Q: What does r2SCAN give for Ag$_5$Se(10$\bar{1}$0) surface (P$\bar{6}$2m) (film thickness 4.4 Å)?
A: The electronic DOS in a window of about ±0.2 eV centered on the Fermi energy is 0.401 states/eV per atom.

Task: estimate the vdW-DF-cx result for a (111)-oriented film of Ti$_3$Ga (roughly 9 Å in thickness, outermost Ga sites occupied by Au).
Answer: electronic DOS in a window of about ±0.2 eV centered on the Fermi energy 1.234 states/eV per atom, electron spin polarization in an energy window around E$_F$ -0.35 % and maximum site-projected spin moment 0.385 μB

Q: What does HSEsol give for TiTa$_8$ (I4/mmm)?
A: The electronic DOS in a window of about ±0.2 eV centered on the Fermi energy is 1.256 states/eV per atom.

Task: estimate the WC result for MgScHf(1 0 0) surface (P4/nmm) (film thickness 7.9 Å).
Answer: electronic DOS in a window of about ±0.2 eV centered on the Fermi energy 1.314 states/eV per atom

Q: What does r2SCAN give for a (100) film of Zr2Ni2Sb (about 10 Å thick (on the ordered crystal's own axes), with Cu for the outermost Ni)?
A: The electronic DOS in a window of about ±0.2 eV centered on the Fermi energy is 0.606 states/eV per atom.

Task: estimate the HISS result for a (10$\bar{1}$0)-oriented film of Y$_3$Sb$_2$Te (parent-cubic {211} orientation, thickness of about 11 Å, with replacement of the outermost yttrium by lutetium).
Answer: electronic DOS in a window of about ±0.2 eV centered on the Fermi energy 0.503 states/eV per atom

Task: estimate the HSE06 result for Sc$_2$VC$_2$(0 1 0) surface (C2/c) (film thickness 9.7 Å).
Answer: electronic DOS in a window of about ±0.2 eV centered on the Fermi energy 0.539 states/eV per atom

Q: What does PBEsol give for a (001)-oriented film of Ge$_3$Te$_4$ (thickness ≈ 12 Å)?
A: The electronic DOS in a window of about ±0.2 eV centered on the Fermi energy is 0.359 states/eV per atom.

Q: What does rVV10 give for a 2D sheet of TiSn$_3$S$_2$Se$_6$ (Cm) (1-layer)?
A: The electronic DOS in a window of about ±0.2 eV centered on the Fermi energy is 0.156 states/eV per atom.

Task: estimate the LDA result for the (110) surface of Heusler Rh2CuSn (Fm-3m) (8.7 Å film).
Answer: electronic DOS in a window of about ±0.2 eV centered on the Fermi energy 0.754 states/eV per atom

Q: What does MS-PBEl give for Pt$_2$CuGa(1 0 0) surface (I4/mmm) (film thickness 9.9 Å) (remark: doubtful)?
A: The electronic DOS in a window of about ±0.2 eV centered on the Fermi energy is 0.425 states/eV per atom.

Task: estimate the EV93 result for V$_3$Co$_7$(1 0 0) surface (C2/m) (film thickness 12.4 Å) (remark: doubtful).
Answer: electronic DOS in a window of about ±0.2 eV centered on the Fermi energy 0.760 states/eV per atom, electron spin polarization in an energy window around E$_F$ -43.92 % and maximum site-projected spin moment 1.453 μB

Q: What does optB88-vdW give for Rh$_3$Cu (I4/mmm)?
A: The electronic DOS in a window of about ±0.2 eV centered on the Fermi energy is 1.492 states/eV per atom.

Task: estimate the BEEF-vdW result for BaMg$_3$La$_2$ (P4/mmm).
Answer: electronic DOS in a window of about ±0.2 eV centered on the Fermi energy 1.011 states/eV per atom

Task: estimate the optB88-vdW result for YZnSn$_2$(1 0 0) surface (P4/nmm) (film thickness 6.5 Å).
Answer: electronic DOS in a window of about ±0.2 eV centered on the Fermi energy 0.720 states/eV per atom

Q: What does HSE06 give for full-Heusler MnFe$_2$Ge(1 1 0) surface (film thickness 4.0 Å)?
A: The electronic DOS in a window of about ±0.2 eV centered on the Fermi energy is 0.236 states/eV per atom, the electron spin polarization in an energy window around E$_F$ is -2.70 % and the maximum site-projected spin moment is 4.221 μB.